Simulation summary

crystal & symmetry & theory & computed absorption onset relative to the band gap [eV] & threshold energy for direct absorption of 10 per micrometer [eV] & direct contribution to the absorption coefficient at 589 nm [per μm] & ideal solar cell efficiency η (thickness L = 0.5 μm, direct absorption) [%] \\
\hline
Li$_3$Ca$_3$Bi$_2$Sb & P-62m & r2SCAN+rVV10 shifted to the HSE06 gap & 0.10 & 2.38 & 2.2 & 27.4 \\
ZnCoPuO$_6$ & P-31c & r2SCAN+U shifted to the HSE06 gap & 0.15 & 2.69 & 0.00 & 11.7 \\
ScH2I3 & P63/mmc & r2SCAN+rVV10 shifted to the HSE06 gap & 0.53 & 2.71 & 0.00 & 8.9 \\
Na$_2$S$_3$ & C2/c & r2SCAN shifted to the HSE06 gap & 0.94 & 3.70 & 0.00 & 5.4 \\
InAlIrO$_6$ & P-31c & r2SCAN shifted to the HSE06 gap & 0.08 & 1.98 & 20 & 25.3 \\
WTe$_2$ & P-6m2 & r2SCAN shifted to the HSE06 gap + spin-orbit coupling & 0.08 & 1.73 & 22 & 30.0 \\
ReAlSi & P4/nmm & r2SCAN shifted to the HSE06 gap & 0.64 & 2.48 & 7.9 & 15.3 \\
CsNaPtBi$_2$ & Cmcm & r2SCAN shifted to the HSE06 gap + spin-orbit coupling & 0.20 & 1.20 & 49 & 22.2 \\